Crystal & Space group & System & Method & Remark & Result \\
\hline
Si₄₀O₇₀ model of amorphous SiOₓ with x = 1.75 & - & one Ar atom, single-cell bottleneck in a ring containing 7 silicon and 7 oxygen atoms, center-to-nearest-atom distance 1.89 Å in the pristine glass, closest approach 2.57 Å between Ar and O & r2SCAN+rVV10 & the glass is a bond-switching model & length of the hop over the barrier 5.0 Å; largest net move of an atom of the glass in the hop over the barrier 0.3 Å; barrier of that single hop from its shallower side (at coarser settings) 1.48 eV; barrier of that single hop from its deeper side (at coarser settings) 1.65 eV \\
β-silicon nitride & - & Cd atom occupying a Si lattice site (CdSi), N↑ − N↓ equivalent to 1 μB at q = -1 and 0 μB at q = -2 & HSE06 & such barriers missed their lab check, and real ones can be far lower & Marcus capture barrier (hole capture at charge -2) 0.13 eV \\
[Ti(C₄H₃O₆)(OH)₃(H₂O)]²⁻ dianion in the aqueous phase & - & distorted octahedral, singlet, ligand bound by 1 alcohol O and 1 carboxyl O, protonated at alcohol O; ligand, in any protonation state: L-tartrate & B3LYP-D4/C-PCM with no outer waters & - & highest harmonic wavenumber 3821 cm-1 \\
4H-silicon carbide & - & Al-vacancy pair (AlSi–VC), 4H polytype, charge 0, spin 1/2, on the hexagonal site of C and the quasi-cubic site of Si, about Cs symmetry, nucleus: Al with 3 C at 1.96 to 1.97 Å, part of the defect, 3.11 Å from the atom with the most spin & DD-PBE0 on HSE06 geometries & - & quadrupole coupling eQVzz/h of ²⁷Al 21.7 MHz; net spin on the atom (in its Voronoi cell) 0.025 electrons \\
NbAl₃ (niobium trialuminide) & I4/mmm & Hᵢ diffusion, H adjacent to 2 Al and 1 Nb at the highest saddle for diffusion parallel to the (001) plane & r2SCAN & rough, from a coarse k-mesh & relaxation volume 3.1 Å³ \\
the third transition state in the aqueous cleavage of the Si-N bond of Si(NHSiH3)(OH)2-NHSiH3 (a cluster model of silicon nitride) by water (helped by H3PO4) & - & 3 further explicit waters, etchant at 1 mol/L, associative path; at this point: H transfer & ωB97M-V/SMD//B3LYP-D4 & - & Si-N Wiberg bond order (bond to the leaving group) 0.37; intrinsic atomic orbital charge on the central Si 1.81 e; intrinsic atomic orbital charge on the leaving N -0.93 e \\
SnF₄(001) surface & - & reaction Sn* + F* + SiCl4(g) → SnCl* + SiFCl3(g) at a top Sn atom (originally bonded to 6 F), 1.65 nm² surface cell & r2SCAN+rVV10 & not checked against measurements & reaction energy of the ligand's uptake -0.84 eV \\
gaseous ReO2Br & - & name: bromodioxorhenium & ωB97M-V//ωB97X-D3(BJ) & not checked against measurements & vertical ionization energy 9.90 eV; adiabatic ionization energy 9.75 eV; vertical electron affinity 2.35 eV; adiabatic electron affinity 2.59 eV \\
C & Fd-3m & As on C's site, in its lowest form at each charge & HSE06 & - & change in formation energy at a hydrostatic volume change of -1.5% (charge 0) 516 meV; change in formation energy at a hydrostatic volume change of +1.5% (charge 0) -504 meV; change in formation energy at -2% biaxial strain in the (001) plane in the most favourable orientation (charge 0) 1081 meV; change in formation energy at +2% biaxial strain in the (001) plane in the most favourable orientation (charge 0) -1466 meV; change in formation energy at -1% strain under uniaxial stress along [110] in the most favourable orientation (charge 0) 248 meV; change in formation energy at +1% strain under uniaxial stress along [110] in the most favourable orientation (charge 0) -433 meV \\
monoclinic hafnium oxide & P2₁/c & N-Si pair (NO–SiHf), charge 0, spin 1/2, on the O site with 4 Hf at a mean 2.20 Å, about C1 symmetry, nucleus: O with 3 Hf at 2.06 to 2.15 Å, 2.39 Å from the atom with the most spin & r2SCAN on HSE06 geometries & this charge is never the stable one; in a test radical the isotropic part was over 25% off the all-electron value & isotropic ¹⁷O hyperfine coupling a -57.0 MHz; axial ¹⁷O hyperfine coupling b (A∥ = a + 2b) -26.6 MHz \\
adsorbate-free Ir(111) & - & C atom (in C8H13Pt; bonded to 3 H and C) of the adsorbed product of the step Pt(MeCp)Me3 → Pt(MeCp)Me2* + Me*, surface concentration Γ = 0.98 nm⁻² & r2SCAN on r2SCAN+rVV10 geometries & the product may have lower forms & Bader charge of C (ground state) -0.05 e; Bader charge of C (with the core hole, counting its charge) -1.14 e; adsorbate's gain of Bader electrons with the core hole (which overstates the charge transfer) 0.70 \\
F_O in amorphous In-Ga-Zn-O (In:Ga:Zn = 3:1:1) & - & fourfold oxygen site, In–O bonds of 2.12, 2.24, 2.34 and 2.37 Å before substitution, εF at the CBM, ½F₂ and ½O₂ as references & r2SCAN & a learned potential made the glass; not checked against measurements; one site in one model; a lower form of another sort isn't counted & formation energy (charge +1) -1.51 eV \\
clean molybdenum (110) surface & - & reaction MoCl5 → MoCl4* + Cl* at a full inhibitor layer of butanoic acid (bound by nPrCOOH → C4H7O* + O* + ½ H2; 3.9 per nm²), 1.54 nm² supercell & r2SCAN+rVV10 & not checked against measurements; the inhibitors move aside, over an unknown barrier; the top may be a constrained point on the way into the layer & transition-state energy (relative to the separated reactants) -1.31 eV \\
silanol-terminated α-quartz SiO₂(0001) slab (geminal SiOH: 9.7 nm⁻²) & - & O atom (bonded to C and Al; accepting an H bond from O) of intact adsorbed AlMe2(OiPr), surface concentration Γ = 0.70 nm⁻² & PBEsol ΔSCF on r2SCAN+rVV10 geometries & its lab check passed, but had no case like this & core-level O 1s binding energy (from the vacuum level of the adsorbate-free surface, calibrated to one measured line) 536.65 eV; core-level O 1s binding-energy shift (relative to the substrate's own line) -1.33 eV \\
LaNiSb & P6₃/mmc & r2SCAN-relaxed structure & r2SCAN + Boltzmann transport with a constant mean free path & this method missed its lab check; the mean Hall coefficient's sign depends on the scattering that is assumed; the bands' parts of the mean Hall coefficient nearly cancel, so unequal scattering could change even its sign; so anisotropic that a polycrystal's value can lie far from the mean & ordinary weak-field Hall coefficient at 295 K (negative if electron-like) (field along a) -7.51 ×10⁻¹⁰ m³/C; ordinary weak-field Hall coefficient at 295 K (negative if electron-like) (field along c) -0.093 ×10⁻¹⁰ m³/C; ordinary weak-field Hall coefficient at 295 K (negative if electron-like) (averaged over directions) -5.04 ×10⁻¹⁰ m³/C \\
gas-phase reaction TiH(OiPr)3 → Ti(OiPr)2 + iPrOH & - & - & CCSD(T)//PBE0-D3(BJ) & not checked against measurements & reaction enthalpy at 298 K 295.9 kJ/mol \\